First-principles data

Compound  Symmetry  Theory  Remark  Result
Fr$_3$CmSb$_2$O$_6$  P-3m1  HSE06  -  calculated direct gap E$_g$^dir 3.73 eV; calculated E$_{gap}$ with SO coupling 3.29 eV
Cl6 Cu1 Pu1  C2/m  r²SCAN+U+rVV10  -  calculated direct gap E$_g$^dir 1.01 eV; calculated E$_{gap}$ with SO coupling 0.84 eV
RbNdHgTe3  Cmcm  r²SCAN+rVV10  4f levels left out  calculated direct gap E$_g$^dir 1.21 eV; calculated E$_{gap}$ with SO coupling 0.99 eV; calculated lowest direct bandgap including spin-orbit interaction 0.99 eV
Er2 Li3 Nd1 Se6  C2/m  HSE06  4f levels left out  calculated direct gap E$_g$^dir 2.89 eV